Calculated properties

Task: estimate the r2SCAN result for a (112̄0) slab of InB₃N₄ (space group P3m1) (4.1 Å thick film).
Answer: E_surf 0.19 J m-2

Task: estimate the PBEsol result for the (100) surface of CaMnOS (space group Cmc21) (5.6 Å film) (remark: not the ground state).
Answer: E_surf 0.87 J m-2